Calculated properties

HCN on the Si-terminated (021) facet of TiSi2 in the C49 structure (axis convention a < c < b) by detailed balance with unit sticking on rev-vdW-DF2 (remark: this method missed its lab check on binding energies) -> log10 k_des (s⁻¹) at 200 °C -3.2, log10 k_des (s⁻¹) at 300 °C 0.4, log10 k_des (s⁻¹) at 400 °C 2.9
MoBr4/t-MoSi2(112) (Si-terminated) by detailed balance with unit sticking on rev-vdW-DF2 (remark: this method missed its lab check on binding energies) -> log10 k_des (s⁻¹) at 200 °C -13.0, log10 k_des (s⁻¹) at 300 °C -7.7, log10 k_des (s⁻¹) at 400 °C -4.0
Al(C2H5)2Br adsorbed on Al-terminated γ-TiAl(110) by detailed balance with unit sticking on r²SCAN+rVV10//rev-vdW-DF2 (remark: the same calculation in rev-vdW-DF2 missed its lab check on binding energies; some starts fell apart, so it may be short-lived; the slab's lower magnetic state isn't used) -> log10 k_des (s⁻¹) at 200 °C 0.8, log10 k_des (s⁻¹) at 300 °C 3.8, log10 k_des (s⁻¹) at 400 °C 5.9
N/Ti-terminated TiN(100) with adsorbed CH3I by detailed balance with unit sticking on optB88-vdW//rev-vdW-DF2 (remark: the same calculation in rev-vdW-DF2 missed its lab check on binding energies) -> log10 k_des (s⁻¹) at 200 °C 9.1, log10 k_des (s⁻¹) at 300 °C 10.1, log10 k_des (s⁻¹) at 400 °C 10.7
Al/Ir-terminated IrAl(110) with adsorbed CH3CH2CH2CH3 by detailed balance with unit sticking on r²SCAN+rVV10//rev-vdW-DF2 (remark: the same calculation in rev-vdW-DF2 missed its lab check on binding energies) -> log10 k_des (s⁻¹) at 200 °C 10.5, log10 k_des (s⁻¹) at 300 °C 11.4, log10 k_des (s⁻¹) at 400 °C 11.9
C2H6 on Si-terminated RhSi(011) (MnP prototype, axes b < a < c) by detailed balance with unit sticking on r²SCAN+rVV10//rev-vdW-DF2 (remark: the same calculation in rev-vdW-DF2 missed its lab check on binding energies) -> log10 k_des (s⁻¹) at 200 °C 11.1, log10 k_des (s⁻¹) at 300 °C 11.5, log10 k_des (s⁻¹) at 400 °C 11.8
CH2NH adsorbed on Si-terminated ZrSi2(021) (axes c < a < b) by detailed balance with unit sticking on RPBE//rev-vdW-DF2 (remark: the same calculation in rev-vdW-DF2 missed its lab check on binding energies) -> log10 k_des (s⁻¹) at 200 °C 6.3, log10 k_des (s⁻¹) at 300 °C 8.3, log10 k_des (s⁻¹) at 400 °C 9.7
WF5 adsorbed on the W (110) facet by detailed balance with unit sticking on optB88-vdW//rev-vdW-DF2 (remark: the same calculation in rev-vdW-DF2 missed its lab check on binding energies) -> log10 k_des (s⁻¹) at 200 °C -21.5, log10 k_des (s⁻¹) at 300 °C -14.4, log10 k_des (s⁻¹) at 400 °C -9.4